Crystal & System & Theory & Remark & Share of the named motion in the band [%] \\
\hline
aminated monoclinic HfO₂(001) covered with bridging NH₂ (3.8 per nm²) and bridging OH (3.8 per nm²) & band of the bend of OH bonded to three Hf (mixed with the twist of NH2 bonded to two Hf; the lower in wavenumber of 2 such; one mode per cell) at the reacting site after the step N-H* + HfCl4 → N-HfCl3* + HCl, 1.1 nm² supercell & r²SCAN+rVV10 & the product may have lower forms & 45 \\
α-quartz SiO2(0001) with 9.7 geminal silanols per nm² & band of the bend of OH bonded to Si (the higher in wavenumber of 2 such; 3 modes per cell) at the reacting site after the step O-H* + HfCl4 → O-HfCl3* + HCl, 1.4 nm² cell & r²SCAN+rVV10 & the product may have lower forms & 69 \\
Si(111) with adsorbed H covering the rest of the surface & band of the Si-Si stretch of SiH2 bonded to Cl and Si (mixed with the motion of the slab's own bonds; one mode per cell) at the reacting site after the step SiH2Cl2(g) → SiH2Cl* + Cl* (at two neighbouring top atoms (bare Si and bare Si)), 1.2 nm² supercell & r²SCAN+rVV10 & the product may have lower forms; less sure, as it couples to atoms that were held & 65 \\